{"compound": "RuPt", "space_group": "No. 129", "system": "Ru_Pt[0] defect, 36-atom cell", "method": "HSE12", "DOS near EF (about ±0.4 eV) [states/eV per atom]": 0.642}
{"compound": "VCo4Al5", "space_group": "No. 123", "method": "hybrid DFT (HSE06)", "DOS near EF (about ±0.4 eV) [states/eV per atom]": 0.268}
{"compound": "Ca3Cu2Mn2Sb4", "space_group": "No. 164", "system": "V_Sb[0] defect (3-fold site), 33-atom cell", "method": "DFT (r2SCAN)", "DOS near EF (about ±0.4 eV) [states/eV per atom]": 0.269, "net spin magnetic moment per cell [μB]": 0.023, "maximum local spin moment [μB]": 4.346}
{"compound": "Ca2FeIrO6", "space_group": "No. 12", "method": "DFT (PBEsol)", "remark": "not the ground state", "DOS near EF (about ±0.4 eV) [states/eV per atom]": 0.602, "near-EF spin polarization [%]": -31.66, "maximum local spin moment [μB]": 1.960}